According to r2SCAN+rVV10 and r2SCAN, Cs3BiO3 (P213) has a frequency of the most intense IR-active phonon of 521 cm-1, an integrated molar absorption coefficient of the strongest IR band of 1148 km/mol, a total integrated IR intensity of 2566 km/mol and a highest LO frequency of the IR-active modes of 607 cm-1.
According to r2SCAN and HSE06, Li2EuGeS4 (I-42m) has a frequency of the most intense IR-active phonon of 381 cm-1, an integrated molar absorption coefficient of the strongest IR band of 1595 km/mol, a total integrated IR intensity of 2766 km/mol and a highest LO frequency of the IR-active modes of 452 cm-1.
At the r2SCAN meta-GGA level, BiTiTaO6 (P-31c) shows a frequency of the most intense IR-active phonon of 229 cm-1, an integrated molar absorption coefficient of the strongest IR band of 5376 km/mol, a total integrated IR intensity of 15632 km/mol and a highest LO frequency of the IR-active modes of 709 cm-1.
At the r2SCAN meta-GGA level, caesium tetrafluoroberyllate (Pnma) shows a frequency of the most intense IR-active phonon of 796 cm-1, an integrated molar absorption coefficient of the strongest IR band of 510 km/mol, a total integrated IR intensity of 1907 km/mol and a highest LO frequency of the IR-active modes of 864 cm-1.
At the r2SCAN+rVV10 and r2SCAN level, BaP (P-62m) shows a frequency of the most intense IR-active phonon of 184 cm-1, an integrated molar absorption coefficient of the strongest IR band of 273 km/mol, a total integrated IR intensity of 633 km/mol and a highest LO frequency of the IR-active modes of 243 cm-1.
In the lab, BaO (Fm-3m) shows a zone-centre LO phonon of 440 cm⁻¹. At the r2SCAN meta-GGA level, baria (P63/mmc) shows a frequency of the most intense IR-active phonon of 149 cm-1, an integrated molar absorption coefficient of the strongest IR band of 725 km/mol, a total integrated IR intensity of 1453 km/mol and a highest LO frequency of the IR-active modes of 417 cm-1.
At the r2SCAN and PBEsol+U level, agmantinite (Ag2MnSnS4) shows a frequency of the most intense IR-active phonon of 323 cm-1, an integrated molar absorption coefficient of the strongest IR band of 318 km/mol, a total integrated IR intensity of 1815 km/mol and a highest LO frequency of the IR-active modes of 360 cm-1.
According to PBEsol+U, Mg2VO4 (I41/amd) has a frequency of the most intense IR-active phonon of 361 cm-1, an integrated molar absorption coefficient of the strongest IR band of 2485 km/mol, a total integrated IR intensity of 6179 km/mol and a highest LO frequency of the IR-active modes of 815 cm-1.
At the r2SCAN+rVV10 and r2SCAN level, Mo3Te2Se4 (P3m1) shows a frequency of the most intense IR-active phonon of 242 cm-1, an integrated molar absorption coefficient of the strongest IR band of 292 km/mol, a total integrated IR intensity of 475 km/mol and a highest LO frequency of the IR-active modes of 347 cm-1.
According to r2SCAN meta-GGA, Ba5Sc6O14 (Cmc21) has a frequency of the most intense IR-active phonon of 550 cm-1, an integrated molar absorption coefficient of the strongest IR band of 3013 km/mol, a total integrated IR intensity of 18534 km/mol and a highest LO frequency of the IR-active modes of 745 cm-1.
According to r2SCAN meta-GGA, Zn2SnSiN4 (I-4) has a frequency of the most intense IR-active phonon of 608 cm-1, an integrated molar absorption coefficient of the strongest IR band of 2015 km/mol, a total integrated IR intensity of 7636 km/mol and a highest LO frequency of the IR-active modes of 882 cm-1.
At the r2SCAN+rVV10 and r2SCAN level, cadmium dibromide (P63mc) shows a frequency of the most intense IR-active phonon of 113 cm-1, an integrated molar absorption coefficient of the strongest IR band of 218 km/mol, a total integrated IR intensity of 258 km/mol and a highest LO frequency of the IR-active modes of 183 cm-1.
At the r2SCAN meta-GGA level, SrInAsO (P63mc) shows a frequency of the most intense IR-active phonon of 272 cm-1, an integrated molar absorption coefficient of the strongest IR band of 713 km/mol, a total integrated IR intensity of 1935 km/mol and a highest LO frequency of the IR-active modes of 558 cm-1.
According to r2SCAN+U+rVV10 and HSE06, Mn5TiO12 (C2/m) has a frequency of the most intense IR-active phonon of 464 cm-1, an integrated molar absorption coefficient of the strongest IR band of 4440 km/mol, a total integrated IR intensity of 20761 km/mol and a highest LO frequency of the IR-active modes of 728 cm-1.
According to r2SCAN+rVV10 and HSE06, C16H12Cl2CoN8 (P-1) has a frequency of the most intense IR-active phonon of 2246 cm-1, an integrated molar absorption coefficient of the strongest IR band of 6177 km/mol, a total integrated IR intensity of 9449 km/mol and a highest LO frequency of the IR-active modes of 3198 cm-1.
According to r2SCAN+U and HSE06, YCrO3 (Pnma) has a frequency of the most intense IR-active phonon of 466 cm-1, an integrated molar absorption coefficient of the strongest IR band of 661 km/mol, a total integrated IR intensity of 4579 km/mol and a highest LO frequency of the IR-active modes of 730 cm-1.
According to r2SCAN meta-GGA, LaY3S6 (P21/m) has a frequency of the most intense IR-active phonon of 212 cm-1, an integrated molar absorption coefficient of the strongest IR band of 720 km/mol, a total integrated IR intensity of 5594 km/mol and a highest LO frequency of the IR-active modes of 359 cm-1.
According to r2SCAN and PBEsol+U, Er3BeCrS7 (P63) has a frequency of the most intense IR-active phonon of 509 cm-1, an integrated molar absorption coefficient of the strongest IR band of 882 km/mol, a total integrated IR intensity of 5554 km/mol and a highest LO frequency of the IR-active modes of 554 cm-1.
At the r2SCAN meta-GGA level, Zn2Ta2O7 (C2/c) shows a frequency of the most intense IR-active phonon of 606 cm-1, an integrated molar absorption coefficient of the strongest IR band of 1899 km/mol, a total integrated IR intensity of 9885 km/mol and a highest LO frequency of the IR-active modes of 968 cm-1.
According to r2SCAN meta-GGA, α-lanthanum metaborate has a frequency of the most intense IR-active phonon of 1399 cm-1, an integrated molar absorption coefficient of the strongest IR band of 2518 km/mol, a total integrated IR intensity of 10378 km/mol and a highest LO frequency of the IR-active modes of 1551 cm-1.
At the r2SCAN+U and HSE06 level, CoBPO4(OH)2 (P3121) shows a frequency of the most intense IR-active phonon of 3540 cm-1, an integrated molar absorption coefficient of the strongest IR band of 984 km/mol, a total integrated IR intensity of 8984 km/mol and a highest LO frequency of the IR-active modes of 3719 cm-1.
According to r2SCAN and PBEsol+U, YbBi2O4Br (P4/mmm) has a frequency of the most intense IR-active phonon of 277 cm-1, an integrated molar absorption coefficient of the strongest IR band of 4055 km/mol, a total integrated IR intensity of 6495 km/mol and a highest LO frequency of the IR-active modes of 529 cm-1.
According to r2SCAN+rVV10 and r2SCAN, AgIn5Te4Se4 (P-42m) has a frequency of the most intense IR-active phonon of 191 cm-1, an integrated molar absorption coefficient of the strongest IR band of 551 km/mol, a total integrated IR intensity of 2209 km/mol and a highest LO frequency of the IR-active modes of 214 cm-1.
At the r2SCAN+rVV10 and r2SCAN level, AgPb4O4Cl (P4/n) shows a frequency of the most intense IR-active phonon of 379 cm-1, an integrated molar absorption coefficient of the strongest IR band of 2390 km/mol, a total integrated IR intensity of 6621 km/mol and a highest LO frequency of the IR-active modes of 520 cm-1.